Computed values

heavily doped InSb (F-43m) with 6.25% substitution of In by Sn ([Sn] = 9.0×10²⁰ cm⁻³), ordered neutral dopants, r2SCAN+rVV10 lattice parameters of the pristine host, spin-orbit coupling neglected | TASK on r²SCAN geometries (remark: the same calculation in HSE06 missed its lab check; the mass is rough, as the band is strongly mixed; the sampled k-points may miss some valleys) | electron conductivity effective mass 0.220 mₑ | unscreened plasma energy ħω_p 2.38 eV
Si(110) slab with every first-layer Si singly terminated by H, surface Si atom (bonded to 2 Si, and to 2 Cl of the adsorbate; 1.2 Å above the adsorbate-free surface's top heavy atom) beside reacted Cl2 (split into 2 × Cl (on Si)), surface coverage 0.80 nm⁻² | r²SCAN+rVV10 (remark: other products may be lower) | bonded Si–Si distance 2.38 Å | closest Si–Cl contact distance to the adsorbate 2.07 Å | distance from Si to its farthest bonded Cl neighbour in the adsorbate 2.08 Å
anatase TiO<sub>2</sub>(101), fluorinated (5.2 terminal + 5.2 bridging F nm⁻²), with 2.6 O nm⁻² each exchanged for 2 F, 1.16 nm^2 surface supercell | rev-vdW-DF2//r²SCAN+rVV10 (remark: a rebuilt layer, which a real surface needn't reach) | vacuum potential energy step change from the unmodified surface, relative to the deep-slab potential -0.06 eV
initially clean Mo(100) with 10.1 S atoms added per nm², recoil ejection of Mo from the surface, outward normal recoil of Mo (9 Mo-Mo, 4 Mo-S surface bonds, depth 1.56 Å below the top atom), cell area 0.79 nm², 0 K | r²SCAN molecular dynamics (remark: this method missed its lab check on differences between elements' cohesive energies; it probably has to squeeze past another atom; from the kinematics of one elastic head-on hit from behind, so not a sputtering threshold) | minimum He ion energy needed to transfer the threshold recoil energy 70.3 eV | minimum Ne ion energy needed to transfer the threshold recoil energy 18.8 eV | minimum Ar ion energy needed to transfer the threshold recoil energy 13.0 eV | minimum Kr ion energy needed to transfer the threshold recoil energy 10.9 eV | minimum Xe ion energy needed to transfer the threshold recoil energy 11.1 eV | min. e-beam energy for threshold recoil 352 keV